[DD-PBE0 on HSE06 geometries] α-Al2O3 in R-3c, P on Al's site, charge -3, spin 1/2, about C1 symmetry, nucleus: O with 4 Al at 1.83 to 2.00 Å, 2.82 Å from the atom with the most spin (remark: this charge is never the stable one): isotropic part of the ¹⁷O hyperfine tensor = -55.5 MHz, axial component of the ¹⁷O hyperfine tensor, (A∥ − A_iso)/2 = -6.41 MHz, ¹⁷O quadrupolar coupling constant C_Q = 2.19 MHz, N↑ − N↓ in the atom's Voronoi cell = 0.061 electrons
[DD-PBE0 on HSE06 geometries] o-hafnium oxide in Pca2₁, oxygen interstitial, charge -1, spin 1/2, about C1 symmetry, nucleus: O with 3 Hf at 2.03 to 2.18 Å, 2.37 Å from the atom with the most spin (remark: this charge is never the stable one; the electron may be partly the host's own): isotropic part of the ¹⁷O hyperfine tensor = -3.84 MHz, axial component of the ¹⁷O hyperfine tensor, (A∥ − A_iso)/2 = -3.18 MHz, ¹⁷O quadrupolar coupling constant C_Q = 1.17 MHz, N↑ − N↓ in the atom's Voronoi cell = 0.016 electrons
[PBEsol on HSE06 geometries] IGZO in P2/m, silicon-vacancy pair (Si_{Ga}–V_{Zn}), Ga and Zn ordered in rows, charge 0, spin 1/2, about C1 symmetry, nucleus: O with 2 Ga at 1.87 to 2.18 Å and 2 Zn at 2.01 to 2.03 Å, 2.54 Å from the atom with the most spin (remark: this charge is never the stable one): isotropic part of the ¹⁷O hyperfine tensor = -4.43 MHz, axial component of the ¹⁷O hyperfine tensor, (A∥ − A_iso)/2 = -15.8 MHz, ¹⁷O quadrupolar coupling constant C_Q = -2.64 MHz, N↑ − N↓ in the atom's Voronoi cell = 0.095 electrons
[HSE06] α-quartz silica in P3₂21, gold in an interstitial position, charge +2, spin 1/2, about C2 symmetry, nucleus: O with 2 Si at 1.57 to 1.64 Å, 4.17 Å from the atom with the most spin, mean of 2 alike: isotropic part of the ¹⁷O hyperfine tensor = -0.42 MHz, axial component of the ¹⁷O hyperfine tensor, (A∥ − A_iso)/2 = -1.11 MHz, ¹⁷O quadrupolar coupling constant C_Q = -5.32 MHz, quadrupole asymmetry parameter = 0.14, N↑ − N↓ in the atom's Voronoi cell = 0.006 electrons, site-projected net spin of p character (PAW sphere) = 0.005 electrons
[DD-PBE0 on HSE06 geometries] sinoite (disilicon dinitride oxide), antisite oxygen on the nitrogen sublattice, charge -2, spin 1/2, about C1 symmetry, nucleus: O with 2 Si at 1.61 to 1.71 Å, 3.65 Å from the atom with the most spin (remark: this charge is never the stable one): isotropic part of the ¹⁷O hyperfine tensor = -49.2 MHz, axial component of the ¹⁷O hyperfine tensor, (A∥ − A_iso)/2 = -2.60 MHz, ¹⁷O quadrupolar coupling constant C_Q = -6.01 MHz, N↑ − N↓ in the atom's Voronoi cell = 0.022 electrons
[HSE06] ordered Hf₀.₅Zr₀.₅O₂ in Pc, oxygen-oxygen pair (Oᵢ–Oᵢ), polar orthorhombic phase, Hf and Zr in alternate (001) planes, charge +1, spin 1/2, about C1 symmetry, nucleus: O with 2 Hf at 2.04 to 2.15 Å and 1 Zr at 2.19 Å, 2.44 Å from the atom with the most spin (remark: this charge is never the stable one): isotropic part of the ¹⁷O hyperfine tensor = -6.73 MHz, axial component of the ¹⁷O hyperfine tensor, (A∥ − A_iso)/2 = -9.12 MHz, ¹⁷O quadrupolar coupling constant C_Q = 1.32 MHz, quadrupole asymmetry parameter = 0.79, N↑ − N↓ in the atom's Voronoi cell = 0.051 electrons, site-projected net spin of s character (PAW sphere) = 0.001 electrons